YZr2Pb (#63) by r²SCAN -> mean imaginary part of the interband dielectric function from 800 to 2500 nm 34
CoRh6Pt (#123) by r²SCAN -> avg. Bader vol. (Co) 10.2 Å^3, avg. Bader vol. (Rh) 13.9 Å^3, avg. Bader vol. (Pt) 15.7 Å^3
NbVNi2 (#123) by r²SCAN -> nearest-neighbour Nb–V distance 2.60 Å, shortest Ni–Ni distance 2.60 Å
Li2PaSe3 (#71) by r2SCAN+rVV10 -> E_hull 0.0 meV per atom, cohesive energy (E_coh) 4.57 eV/atom, mass density 5.83 g/cc, formation energy with SOC -1.535 eV/atom
BaSrCd2O2S2 (P3m1) by r²SCAN -> abs(C_Q) for Sr 79.9 MHz, highest nuclear quadrupole resonance frequency of strontium 13.3 MHz
Y3RuZn2 (#123) by r²SCAN -> E_form -0.40 eV/atom
LaAl (#57) by r²SCAN (remark: metallic, and in good metals electrons carry most of the heat) -> B/G 1.58, longitudinal sound velocity v_L 4.43 km/s, sound velocity v_T (shear mode) 2.60 km/s, v_m 2.88 km/s, characteristic Debye temperature Θ 287 K, minimum lattice thermal conductivity κ_min 0.60 W/m-K
TiNb5Sn2 (#115) by r²SCAN -> plasma frequency ω_p 2.66 eV, v_F,rms 1.98 ×10⁵ m/s, interconnect figure of merit ρλ 15.3 ×10⁻¹⁶ Ω m², minimum plasma energy ħω_p 2.43 eV, Drude plasma energy (maximum over directions) 3.07 eV, resistivity–mean free path product along the best axis 12.2 ×10⁻¹⁶ Ω m²
Pa2F9 (I-43m) by HSE06 -> computed E_gap 0.00 eV
FeCo2Ir (#225) by r²SCAN -> nearest-neighbour Co–Ir distance 2.52 Å, nearest-neighbour Fe–Co distance 2.52 Å
Sc4Rh2PtGa (#166) by r²SCAN -> E_form -1.00 eV/atom
C8H6Cl2O2 (P-1) by r2SCAN+rVV10 -> electron effective mass in a direction tilted 10 degrees from the perpendicular to the ab plane 1.9 mₑ, electron effective mass along a direction 5° from [100] 3.8 mₑ, conduction-band effective mass at 16° to the b direction 5.9 mₑ
KBeCrTe3 (Cmcm) by r2SCAN+rVV10 -> potassium electric field gradient (V_zz) 0.52 ×10²¹ V/m², electric field gradient asymmetry η at the potassium nucleus 0.88, abs(C_Q) for K 0.755 MHz, highest nuclear quadrupole resonance frequency of potassium 0.423 MHz, beryllium electric field gradient (V_zz) 0.16 ×10²¹ V/m², electric field gradient asymmetry η at the beryllium nucleus 0.70
La3SnGe (#69) by r²SCAN -> volume per atom 30.2 Å³ per atom
Fe2Co3 (#12) by r²SCAN -> logarithmic derivative of the magnetic moment with respect to volume 0.44, bulk modulus 197 GPa
Zr2NiZn6 (#164) by r²SCAN -> partial DOS of Zr 4d states at E_F per eV and Zr atom 1.14, partial DOS of Ni 3d states at E_F per eV and Ni atom 0.81, partial DOS of Zn 3d states at E_F per eV and Zn atom 0.013